Calculated properties

Ge1 Ti1 Y1(100) slab in I4/mmm, film thickness 4.0 Å by DFT-HSE06 => work function 3.3 eV
VIr8Ni2 in C2/m, (100) surface, 19.5 Å film by DFT-HSE06 => work function 4.8 eV